{"compound": "Si: the Si(001) surface with 2 F and 1 O added, structure b1114a", "method": "PBEsol", "energy from the start [eV]": -2.53}